(101) face of alpha-cristobalite SiO₂ carrying 4.9 hydroxyls per square nanometre as single silanols, C atom (in a molecule with no bond to the surface; bonded to 3 H and Si; one of 3 alike) of intact adsorbed SiMe3(OMe), coverage 0.61 per nm²
functional: r2SCAN+rVV10
internuclear distance of the carbon-hydrogen bond: 1.09 Å
internuclear distance of the carbon-silicon bond: 1.86 Å
z − z(top heavy atom of the adsorbate-free surface): 1.9 Å